Computed values

Q: What does r2SCAN give for double perovskite Ba2MgTeO6?
A: The vibrational Helmholtz energy A_vib at 50 K is 60 meV atom⁻¹, the vibrational Helmholtz energy A_vib at 100 K is 58 meV atom⁻¹, the vibrational Helmholtz energy A_vib at 200 K is 48 meV atom⁻¹, the vibrational Helmholtz energy A_vib at 298 K is 30 meV atom⁻¹, the vibrational Helmholtz energy A_vib at 600 K is -63 meV atom⁻¹ and the vibrational Helmholtz energy A_vib at 1000 K is -243 meV atom⁻¹.

Q: What does r2SCAN give for SrAl2P2 (space group P6_3/mmc, hexagonal)?
A: The vibrational Helmholtz energy A_vib at 50 K is 44 meV atom⁻¹, the vibrational Helmholtz energy A_vib at 100 K is 42 meV atom⁻¹, the vibrational Helmholtz energy A_vib at 200 K is 29 meV atom⁻¹, the vibrational Helmholtz energy A_vib at 298 K is 7 meV atom⁻¹, the vibrational Helmholtz energy A_vib at 600 K is -101 meV atom⁻¹ and the vibrational Helmholtz energy A_vib at 1000 K is -304 meV atom⁻¹.

Task: estimate the r2SCAN result for CaZn(CO3)2 (space group R-3).
Answer: vibrational Helmholtz energy A_vib at 50 K 102 meV atom⁻¹, vibrational Helmholtz energy A_vib at 100 K 101 meV atom⁻¹, vibrational Helmholtz energy A_vib at 200 K 93 meV atom⁻¹, vibrational Helmholtz energy A_vib at 298 K 78 meV atom⁻¹, vibrational Helmholtz energy A_vib at 600 K 3 meV atom⁻¹ and vibrational Helmholtz energy A_vib at 1000 K -145 meV atom⁻¹

Q: What does r2SCAN give for Ti8AlC4 (space group I4/m, tetragonal)?
A: The vibrational Helmholtz energy A_vib at 50 K is 67 meV atom⁻¹, the vibrational Helmholtz energy A_vib at 100 K is 66 meV atom⁻¹, the vibrational Helmholtz energy A_vib at 200 K is 59 meV atom⁻¹, the vibrational Helmholtz energy A_vib at 298 K is 44 meV atom⁻¹, the vibrational Helmholtz energy A_vib at 600 K is -38 meV atom⁻¹ and the vibrational Helmholtz energy A_vib at 1000 K is -202 meV atom⁻¹.

Q: What does r2SCAN give for monoclinic Cu2SiS3?
A: The vibrational Helmholtz energy A_vib at 50 K is 44 meV atom⁻¹, the vibrational Helmholtz energy A_vib at 100 K is 41 meV atom⁻¹, the vibrational Helmholtz energy A_vib at 200 K is 26 meV atom⁻¹, the vibrational Helmholtz energy A_vib at 298 K is 2 meV atom⁻¹, the vibrational Helmholtz energy A_vib at 600 K is -113 meV atom⁻¹ and the vibrational Helmholtz energy A_vib at 1000 K is -324 meV atom⁻¹.

Q: What does r2SCAN give for Ti2AlC MAX phase?
A: The vibrational Helmholtz energy A_vib at 50 K is 66 meV atom⁻¹, the vibrational Helmholtz energy A_vib at 100 K is 65 meV atom⁻¹, the vibrational Helmholtz energy A_vib at 200 K is 57 meV atom⁻¹, the vibrational Helmholtz energy A_vib at 298 K is 43 meV atom⁻¹, the vibrational Helmholtz energy A_vib at 600 K is -39 meV atom⁻¹ and the vibrational Helmholtz energy A_vib at 1000 K is -203 meV atom⁻¹.

Q: What does r2SCAN give for CuMn3Sn2S8 (space group R3m, rhombohedral)?
A: The vibrational Helmholtz energy A_vib at 50 K is 35 meV atom⁻¹, the vibrational Helmholtz energy A_vib at 100 K is 31 meV atom⁻¹, the vibrational Helmholtz energy A_vib at 200 K is 14 meV atom⁻¹, the vibrational Helmholtz energy A_vib at 298 K is -13 meV atom⁻¹, the vibrational Helmholtz energy A_vib at 600 K is -140 meV atom⁻¹ and the vibrational Helmholtz energy A_vib at 1000 K is -367 meV atom⁻¹.

Q: What does r2SCAN+U give for Ni15Ti4O24 (space group P-3m1, trigonal)?
A: The vibrational Helmholtz energy A_vib at 50 K is 68 meV atom⁻¹, the vibrational Helmholtz energy A_vib at 100 K is 67 meV atom⁻¹, the vibrational Helmholtz energy A_vib at 200 K is 60 meV atom⁻¹, the vibrational Helmholtz energy A_vib at 298 K is 46 meV atom⁻¹, the vibrational Helmholtz energy A_vib at 600 K is -33 meV atom⁻¹ and the vibrational Helmholtz energy A_vib at 1000 K is -193 meV atom⁻¹.